Computed values

Al2MgB2 [P-3m1], spin-orbit: if heavy
functional: r²SCAN
logarithmically averaged phonon energy ħω_log: 28.9 meV
clean-limit London penetration depth (r2SCAN, with any spin-orbit correction): 39 nm
coherence length ξ of the defect-free superconductor from r2SCAN, with any correction for spin-orbit interaction: 188 nm
r2SCAN pairing gap variation over the Fermi surface, with spin-orbit correction if any: 38 %
λ⟨ω²⟩ (r2SCAN, with any SOC correction): 802 meV²

Tc4ZrSc [P-3m1], spin-orbit: if heavy
functional: r²SCAN
logarithmically averaged phonon energy ħω_log: 13.9 meV
clean-limit London penetration depth (r2SCAN, with any spin-orbit correction): 76 nm
coherence length ξ of the defect-free superconductor from r2SCAN, with any correction for spin-orbit interaction: 13 nm
r2SCAN pairing gap variation over the Fermi surface, with spin-orbit correction if any: 29 %
λ⟨ω²⟩ (r2SCAN, with any SOC correction): 344 meV²

Al2GaMoNb4 [I4/mcm]
functional: PBEsol
logarithmically averaged phonon energy ħω_log: 16.0 meV
London penetration depth λ_L in the clean limit: 94 nm
superconducting coherence length in the clean limit: 28 nm
Fermi-surface variation of the superconducting energy gap Δ: 50 %
λ × mean-squared phonon energy: 289 meV²

Zn2GaAl2 [I4/mmm]
functional: PBEsol
logarithmically averaged phonon energy ħω_log: 13.5 meV
London penetration depth λ_L in the clean limit: 23 nm
superconducting coherence length in the clean limit: 576 nm
Fermi-surface variation of the superconducting energy gap Δ: 50 %
λ × mean-squared phonon energy: 207 meV²

Zr2BS [R-3m], spin-orbit: if heavy
functional: r²SCAN
logarithmically averaged phonon energy ħω_log: 27.2 meV
clean-limit London penetration depth (r2SCAN, with any spin-orbit correction): 47 nm
coherence length ξ of the defect-free superconductor from r2SCAN, with any correction for spin-orbit interaction: 3268 nm
λ⟨ω²⟩ (r2SCAN, with any SOC correction): 511 meV²

NbTi3N4 [I4/mmm]
functional: PBEsol
logarithmically averaged phonon energy ħω_log: 28.7 meV
London penetration depth λ_L in the clean limit: 34 nm
superconducting coherence length in the clean limit: 28 nm
Fermi-surface variation of the superconducting energy gap Δ: 38 %
λ × mean-squared phonon energy: 1292 meV²

B1 titanium monocarbide
functional: r²SCAN
logarithmically averaged phonon energy ħω_log: 49.7 meV
λ⟨ω²⟩ (r2SCAN): 688 meV²

Li2BC11 [Pmm2], spin-orbit: if heavy
functional: r²SCAN
logarithmically averaged phonon energy ħω_log: 91.5 meV
λ⟨ω²⟩ (r2SCAN, with any SOC correction): 4602 meV²

Ti4AlN5 [I4/mmm]
functional: PBEsol
logarithmically averaged phonon energy ħω_log: 35.9 meV
London penetration depth λ_L in the clean limit: 42 nm
superconducting coherence length in the clean limit: 34 nm
Fermi-surface variation of the superconducting energy gap Δ: 34 %
λ × mean-squared phonon energy: 1440 meV²

SiB4As3 [P-43m]
functional: r²SCAN
logarithmically averaged phonon energy ħω_log: 47.5 meV
clean-limit London penetration depth (r2SCAN): 47 nm
intrinsic coherence length ξ_0 from r²SCAN: 825 nm
λ⟨ω²⟩ (r2SCAN): 1565 meV²

TaTi2HfN4 [I4/mmm]
functional: PBEsol
logarithmically averaged phonon energy ħω_log: 21.7 meV
London penetration depth λ_L in the clean limit: 34 nm
superconducting coherence length in the clean limit: 25 nm
Fermi-surface variation of the superconducting energy gap Δ: 37 %
λ × mean-squared phonon energy: 1169 meV²

NbMgB4 [P6/mmm], spin-orbit: if heavy
functional: r²SCAN
logarithmically averaged phonon energy ħω_log: 44.1 meV
clean-limit London penetration depth (r2SCAN, with any spin-orbit correction): 45 nm
coherence length ξ of the defect-free superconductor from r2SCAN, with any correction for spin-orbit interaction: 90 nm
r2SCAN pairing gap variation over the Fermi surface, with spin-orbit correction if any: 37 %
λ⟨ω²⟩ (r2SCAN, with any SOC correction): 1895 meV²

TiVTc2 [Fm-3m]
functional: PBEsol
logarithmically averaged phonon energy ħω_log: 25.2 meV
London penetration depth λ_L in the clean limit: 34 nm
superconducting coherence length in the clean limit: 985 nm
λ × mean-squared phonon energy: 300 meV²

ordered Na0.5Li0.5C6 [Immm]
functional: PBEsol
logarithmically averaged phonon energy ħω_log: 84.9 meV
London penetration depth λ_L in the clean limit: 43 nm
superconducting coherence length in the clean limit: 1044 nm
Fermi-surface variation of the superconducting energy gap Δ: 24 %
λ × mean-squared phonon energy: 6400 meV²

Ti4SiAs3 [P-6m2], spin-orbit: if heavy
functional: r²SCAN
logarithmically averaged phonon energy ħω_log: 22.7 meV
λ⟨ω²⟩ (r2SCAN, with any SOC correction): 193 meV²

Si2B [I4_1/amd], spin-orbit: if heavy
functional: r²SCAN
logarithmically averaged phonon energy ħω_log: 34.6 meV
clean-limit London penetration depth (r2SCAN, with any spin-orbit correction): 44 nm
λ⟨ω²⟩ (r2SCAN, with any SOC correction): 864 meV²

B5CN4 [I-4]
functional: PBEsol
logarithmically averaged phonon energy ħω_log: 76.9 meV
London penetration depth λ_L in the clean limit: 62 nm
superconducting coherence length in the clean limit: 7 nm
Fermi-surface variation of the superconducting energy gap Δ: 9 %
λ × mean-squared phonon energy: 6354 meV²

SnPb3 [P6_3/mmc]
functional: PBEsol
logarithmically averaged phonon energy ħω_log: 5.2 meV
London penetration depth λ_L in the clean limit: 36 nm
superconducting coherence length in the clean limit: 110 nm
Fermi-surface variation of the superconducting energy gap Δ: 37 %
λ × mean-squared phonon energy: 50 meV²